Compound; Symmetry; Case; Functional; Remark; Result; measured
Hf3Ni3Ge2Si; No. 189; -; PET-OMat-S (machine-learned potential); -; cell volume per atom 15 Å³ per atom; -
wurtzite HgTe; P63mc; -; GGA-PBEsol; -; calculated energy gap 0.0 eV; HgTe (F-43m): band gap = 0.0 eV (300 K)
Zr3Au2In; No. 123; +1% uniaxial strain along [001]; PET-MAD-S 1.6 (machine-learned potential); -; "strain energy 0.383 meV atom⁻¹; axial stress under uniaxial loading (tensile positive) 0.567 GPa"; -
Cu2CdSnSTe3; Cm; -; r2SCAN meta-GGA; -; "lattice parameter a 8.594 Å; b-axis lattice constant 8.618 Å; unit-cell edge length c 7.340 Å; D_calc 5.778 g/cc; mean NN distance 2.471 Å; lattice angle β of the conventional cell 125.2 degrees"; -
Hf2Zr2Se7Te; Cm; -1% uniaxial strain along [001]; r2SCAN+D3(BJ); -; "strain energy 0.896 meV atom⁻¹; axial stress under uniaxial loading (tensile positive) -1.089 GPa"; -
Sc2GaSb; No. 63; -; GGA-PBEsol; -; elastic Debye temperature θD 322.4 K; -
PbCd3S2Se2; R3m; -; TASK; -; directionally averaged hole effective mass (harmonic mean) 0.794 m_0; -
α-tantalum hemicarbide; No. 164; -3% biaxial strain in the (10-10) plane; HSE06 hybrid DFT; -; near-Fermi-level density of states (DOS, window half-width ≈ 0.2 eV) 0.165 states/eV per atom; -
V2GaB; No. 194; -; HSE06 hybrid DFT; -; "near-Fermi-level density of states (DOS, window half-width ≈ 0.2 eV) 0.248 states/eV per atom; isotropic shear modulus μ (Hill approximation) 114.3 GPa; Hill Young's modulus EH 282.3 GPa; C11 312.0 GPa; C12 116.9 GPa; C13 109.5 GPa"; -
C6Al2Cl10N2S4; No. 2; +1% uniaxial strain along [001]; r2SCAN+D3(BJ); -; calculated energy gap 0.9 eV; -
InAlB2P4; No. 156; -1.5% biaxial strain in the (0001) plane; PET-MAD-S 1.6 (machine-learned potential); -; "strain energy 4.130 meV atom⁻¹; mean in-plane stress (negative in compression) -2.628 GPa"; -
CaRh3Sn2; No. 191; on the lattice of CaRh3Ge2; HSE06 hybrid DFT; doubtful; near-Fermi-level density of states (DOS, window half-width ≈ 0.2 eV) 0.248 states/eV per atom; -
In5Bi3S3; No. 25; -; r2SCAN meta-GGA; doubtful; optical constant n at 589 nm 3.456; -
Sr2IrPt3Al4; P-4m2; -; GGA-PBEsol; -; "near-Fermi-level density of states (DOS, window half-width ≈ 0.2 eV) 0.428 states/eV per atom; isotropic shear modulus μ (Hill approximation) 41.00 GPa; Hill Young's modulus EH 109.6 GPa; C11 159.8 GPa; C12 82.76 GPa; C13 91.48 GPa"; -
V2Ni12Si7; No. 147; -; HSEsol; -; calculated energy gap 0.0 eV; -
rhombohedral Ba2BiTaO6; -; at 6 GPa; r2SCAN meta-GGA; -; median energy of optical transitions 7.420 eV; -
Mg3Cd3S4Se2; No. 156; +3% biaxial strain in the (0001) plane, other dimensions held; HSE06 hybrid DFT; -; "mean NN distance 2.572 Å; minimum first-shell distance around Mg 2.484 Å; d_max from Mg to its first coordination shell 2.626 Å"; -
Gd2S3-type yttria; -; +1.6% biaxial strain in the (001) plane; AK13; -; calculated direct gap Eg,dir 3.789 eV; unstrained Y2O3 (Ia-3): band gap = 5.6 eV (approximate value)
Au2Ag4Sn3; No. 2; -; PET-OMAD-S (machine-learned potential); -; formation enthalpy -0.1 eV atom⁻¹; -
NbWS4; No. 10; -; rev-vdW-DF2; -; formation enthalpy -0.9 eV atom⁻¹; -
Hf3Te2; No. 139; +2.4% biaxial strain in the (001) plane; TASK; -; near-Fermi-level density of states (DOS, window half-width ≈ 0.2 eV) 0.407 states/eV per atom; -
cubic barium zirconate; -; started as P4/mbm; rigid-ion Morse (force field); -; total energy with respect to the I4/mcm structure 0 meV atom⁻¹; -
Na3TaF8 (sodium octafluorotantalate); No. 15; at 4 GPa; HSE06 hybrid DFT; -; calculated energy gap 6.8 eV; -
Sr3N2 (strontium nitride); No. 12; +3% uniaxial strain along [100], other dimensions held; PET-OMat-S (machine-learned potential); -; "strain energy 4.122 meV atom⁻¹; axial stress under uniaxial loading (tensile positive) 1.850 GPa"; -